Calculated properties

a-InGaZnO$_4$ cooled at a rate of 3 × 10¹² K/s, O atom (neighbours Ga at 1.87 Å (which has 4 O), Ga at 1.95 Å (6 O), In at 2.07 Å (5 O)), quenched, defect-free, sample ID 5, 1 eV broadening applied, energy calibrant: measured ZnO peak by r²SCAN with a full core hole (remark: not checked against measurements; a learned potential made the glass) → peak cross-section of the O K-edge absorption (1st of 4 peaks) 1.03 Mb, peak cross-section of the O K-edge absorption (2nd of 4 peaks) 0.91 Mb, peak cross-section of the O K-edge absorption (3rd of 4 peaks) 0.70 Mb, peak cross-section of the O K-edge absorption (4th of 4 peaks) 0.35 Mb